First-principles data

At the DFT-PBEsol level, a (100) film of WMoCr (about 9 Å thick (on the ordered crystal's own axes), with Fe for the outermost Cr) shows an electronic DOS in a window of about ±0.2 eV centered on the Fermi energy of 0.833 states/eV per atom, a spin polarization near E<sub>F</sub> of -7.67 % and a maximum local spin moment of 1.290 μ_B. According to HSE12s, intermetallic Fe<sub>5</sub>Co [P-3m1, No. 164] has an electronic DOS in a window of about ±0.2 eV centered on the Fermi energy of 0.307 states/eV per atom, a spin polarization near E<sub>F</sub> of -36.15 % and a maximum local spin moment of 3.217 μ_B.